VSnMg2O6 (P1, no. 1) / r2SCAN+U / nearest neighbours (V–O): 1.79 Å / nearest neighbours (Mg–O): 1.99 Å / nearest neighbours (Sn–O): 2.01 Å